{"compound": "vacancy-ordered double perovskite cesium hexabromoplatinate", "system": "neutral Br vacancy (V_Br), 36-atom cell, from the pure elements", "method": "PBEsol", "defect formation energy [eV]": 1.5}
{"compound": "ThMn12-type Be12Ti", "system": "neutral Be vacancy (V_Be) (14-fold site), 52-atom cell", "method": "LDA", "density of states within about 0.4 eV of the Fermi level [states/eV per atom]": 0.229}
{"compound": "AsBaFZn(100) slab", "space_group": "P4/nmm", "system": "8.4 Å film", "method": "PBEsol", "electron affinity [eV]": 2.7}
{"compound": "Ga2AlPAs2", "space_group": "I-4m2", "method": "PBEsol", "hole mass (harmonic mean over directions) [m_e]": 0.172, "shear modulus (Hill average) [GPa]": 44.41, "Young's modulus (Hill average) [GPa]": 111.3, "elastic constant C11 [GPa]": 143.1, "elastic constant C12 [GPa]": 27.44}
{"compound": "face-centered cubic cobalt(001) slab", "system": "8.8 Å film", "method": "PW91", "density of states within about 0.2 eV of the Fermi level [states/eV per atom]": 1.177, "spin polarisation near the Fermi level [%]": -74.32, "largest spin moment on one atom [μB]": 1.855}
{"compound": "Ge5N8Sn", "space_group": "R-3m", "system": "substitutional C on the N site (C_N) (next to 4 Ge), 1 in 16", "method": "PBE", "theoretical widest gap near the Fermi level [eV]": 0.560, "theoretical gap between filled and empty levels [eV]": 0.000}
{"compound": "arsenic selenide", "space_group": "C2/m", "system": "freestanding sheet, 2 layers", "method": "PBE+D3(BJ)", "cleavage energy [J/m2]": 0.5}
{"compound": "AgBrClCu(11-20) slab", "space_group": "P3m1", "system": "7.9 Å film", "method": "PBEsol", "surface energy [J/m2]": 0.1}